## amorphous Al₂O₃ bearing F, in a rearranged configuration, one impact of a neutral 50 eV Ar atom, incident along the normal, on a line that passes 0.41 Å from Al 1.6 Å below the top and 1.94 Å from O 0.8 Å below the top, slab at 0 K
r2SCAN molecular dynamics results
remark: one trajectory, not a mean; a learned potential made the glass
largest depth attained by Ar along the inward normal from the uppermost host atom (negative above it): 1.19 angstrom
distance of closest approach between the projectile and any Al atom: 1.37 angstrom
distance of closest approach between the projectile and any F atom: 2.90 angstrom
distance of closest approach between the projectile and any O atom: 1.82 angstrom
maximum E_recoil over all Al atoms of the slab: 19.85 eV
maximum E_recoil over all O atoms of the slab: 12.47 eV